* IrIn3 (space group Cmcm): r2SCAN volume per atom 20.9 Å³ per atom
* YAgSnTe3 (space group P21/m), (001) surface, 9.4 Å film: LDA (remark: doubtful: it includes the strain energy of another functional's geometry) surface energy per unit area 0.45 J m-2
* VHfTaO6 (space group P42nm), (100) surface, 9.5 Å film: HSE06 calculated bandgap 2.53 eV
* ordered PbSnS1.5Se0.5 (space group R-3m): LDA calculated bandgap 0.00 eV
* Sn5Te7 (space group P-3m1), Sb substituting for Sn (site 2 of 3), 1 in 15: LDA N(E) within ~0.4 eV of EF 0.516 states/eV per atom
* Sr2ScRuO6 (space group R-3), neutral Ru-on-Sr antisite, 30-atom cell: PBEsol (remark: not the ground state; doubtful: the moment doesn't fit the electron count, so bands are partly filled on this k-mesh) N(E) within ~0.4 eV of EF 0.384 states/eV per atom, spin polarization around the Fermi energy -15.32 %, total magnetization of the cell 6.848 μB, largest on-site spin moment 1.504 μB
* MgNiIn5 (space group P4/mmm), Ca substituting for Mg, 1 in 4: WC N(E) within ~0.4 eV of EF 0.436 states/eV per atom
* BaInAlTe4 (space group P4/nbm): WC (remark: doubtful: it includes the strain energy of another functional's geometry) heat of formation -0.80 eV per atom